First-principles data

## SiGe5N8 [Pm]
PBE results
remark: doubtful
mh* (harmonic average over directions): 8.617 m_0

## silver orthovanadate [C2/c], -2.25% biaxial strain parallel to (001)
PBEsol results
mh* (harmonic average over directions): 1.085 m_0
strain energy per atom: 2.489 meV atom⁻¹
direction-averaged in-plane stress σip (positive for tension): -1.300 GPa